Calculated properties

[DFT-HSE06] low quartz (SiO2), P_Si–F_i, charge +1, spin 1/2, about C1 symmetry, nucleus: O with 2 Si at 1.60 to 1.61 Å, 2.58 Å from the atom with the most spin (remark: HSE06, which gave the structure, may spread the hole too far): isotropic ¹⁷O hyperfine coupling a = -7.71 MHz, axial ¹⁷O hyperfine coupling b (A∥ = a + 2b) = -5.49 MHz, quadrupole coupling eQVzz/h of ¹⁷O = -5.32 MHz, field-gradient asymmetry η = 0.04, net spin on the atom (in its Voronoi cell) = 0.029 electrons, net s spin on the atom (in its PAW sphere) = 0.001 electrons
[r²SCAN on HSE06 geometries] α-Al2O3, As_O center, charge 0, spin 1/2, about C2 symmetry, nucleus: O with 4 Al at 1.80 to 2.17 Å, 2.82 Å from the atom with the most spin, mean of 2 alike (remark: in a test radical the isotropic part was over 25% off the all-electron value): isotropic ¹⁷O hyperfine coupling a = -8.57 MHz, axial ¹⁷O hyperfine coupling b (A∥ = a + 2b) = -2.25 MHz
[r²SCAN on HSE06 geometries] HfO2 (Pca21), vacancy of Hf next to a vacancy of O, charge -1, spin 1/2, on the O site with 3 Hf at a mean 2.10 Å, about C1 symmetry, nucleus: O with 3 Hf at 2.06 to 2.21 Å and 1 O at 2.22 Å, 2.22 Å from the atom with the most spin (remark: this charge is never the stable one; the electron may be partly the host's own; in a test radical the isotropic part was over 25% off the all-electron value): isotropic ¹⁷O hyperfine coupling a = -65.1 MHz, axial ¹⁷O hyperfine coupling b (A∥ = a + 2b) = -47.6 MHz